DFT results

formula & case & theory & remark & ¹¹⁵In NMR quadrupolar coupling parameter C_Q [MHz] \\
\hline
amorphous In-Ga oxide (In:Ga = 2:1) & In atom (bonded to 5 O; 2.64 Å from the defect) at interstitial H (charge +1; as a hydroxyl; nearest metals In at 2.5 Å, In at 2.6 Å, In at 2.7 Å, In at 2.7 Å and Ga at 3.2 Å) & LAK on r2SCAN geometries & such values missed their lab check, which had only other elements; a learned potential made the glass & 124 \\
indium zinc oxide (amorphous, 5 In per 1 Zn) & In atom (bonded to 5 O; 3.91 Å from the defect) at an O vacancy with one H 2.8 Å away (charge -1; as H on metal; the missing O was bonded to 3 In; the metals nearest to the vacant site are In at 1.5 Å, In at 1.9 Å, In at 2.3 Å, In at 2.8 Å and In at 3.4 Å) & HSE06 on r2SCAN geometries & such values missed their lab check, which had only other elements; a learned potential made the glass; metals trap two of the electrons, and in HSE06 such forms are almost never as stable as charge +1 & -153 \\
amorphous In-Ga-Zn-O (In:Ga:Zn = 2:1:3) & In atom (bonded to 6 O; 2.81 Å from the defect) at interstitial H (charge +1; as a hydroxyl; nearest metals Zn at 2.6 Å, Ga at 2.8 Å, In at 2.8 Å, In at 2.8 Å and Ga at 2.9 Å) & HSE06 on r2SCAN geometries & such values missed their lab check, which had only other elements; a learned potential made the glass; includes a lasting rearrangement of the glass & 175 \\
amorphous In-Zn oxide (In:Zn = 2:1) & In atom (bonded to 5 O at 2.06 to 2.24 Å), defect-free, quenched sample 3 & r2SCAN with semicore states & such values missed their lab check, which had only other elements; a learned potential made the glass; the sign means little, as η is near 1 & -96 \\